non-crystalline In–Ga–Zn oxide with [In]:[Ga]:[Zn] = 4:2:3, In atom (neighbours O at 2.08, 2.18, 2.27, 2.30, 2.50 and 2.60 Å; H at 1.84 Å; nearest metal Ga at 3.06 Å; 1.84 Å from the defect) at an O vacancy holding one H (charge -1; as H on metal; the missing O was bonded to 2 In and 1 Ga; nearest metals In at 1.9 Å, In at 2.1 Å, Ga at 2.9 Å, In at 3.1 Å and Ga at 3.2 Å) by r2SCAN ΔSCF (remark: not checked against measurements; a learned potential made the glass; it may ionize in a larger cell; metals trap two of the electrons, and in HSE06 such forms are almost never as stable as charge +1; includes a lasting rearrangement of the glass; without the cell's charged background, about 0.2 eV higher per unit of positive charge) => core-level In 3d binding-energy shift (relative to its element's mean in the defect-free film) 0.27 eV